Computed values

Within harmonic transition-state theory on r2SCAN+rVV10//rev-vdW-DF2, the decomposition of surface-bound BCl₃ to surface-bound BCl₂ and chlorine adatom on Mo(111) (remark: the same calculation in rev-vdW-DF2 missed its lab check on barriers) is found to have a 200 °C forward rate constant, log10(k/s⁻¹) of 12.2, a 300 °C forward rate constant, log10(k/s⁻¹) of 12.3, a 400 °C forward rate constant, log10(k/s⁻¹) of 12.4, a log10 of the reverse rate constant in s⁻¹ at 300 °C, per site at unit coverages of 6.9 and a log10 of the reactive sticking coefficient at 300 °C of 0.0. Within harmonic transition-state theory on RPBE//rev-vdW-DF2, the surface reaction RuO₃_ads → RuO₂_ads + O_ads on Ru(0001) with 5.9 × 10¹⁴ cm⁻² of preadsorbed N (1.02 nm² cell) is found to have a 200 °C forward rate constant, log10(k/s⁻¹) of 10.6, a 300 °C forward rate constant, log10(k/s⁻¹) of 11.0, a 400 °C forward rate constant, log10(k/s⁻¹) of 11.3 and a log10 of the reverse rate constant in s⁻¹ at 300 °C, per site at unit coverages of 7.3.